Task: estimate the r²SCAN result for alpha-B2O3 [P3121].
Answer: computed smallest valence-to-conduction band separation at the same k-point 7.58 eV

Task: estimate the r²SCAN result for orthorhombic VSO4 [Cmcm].
Answer: maximum magnetic moment on an individual atom 2.24 μ_B, saturation magnetic polarisation Js 0.00 T and energetic preference for ferromagnetism over the lowest-lying alternative ordering -46.4 meV per magnetic atom

Q: What does a study of an altermagnet's splitting in HSE06 (with r2SCAN+U+rVV10's k-mesh correction) give for orthorhombic Sr2Co2O5 [Pmc2_1] (remark: from a coarse k-mesh)?
A: The mean AM spin splitting at the HSE06 level is 0.012 eV.

Task: estimate the r2SCAN+rVV10 result for monoclinic CuTeSBr [P2_1/c].
Answer: ΔHf -0.26 eV atom⁻¹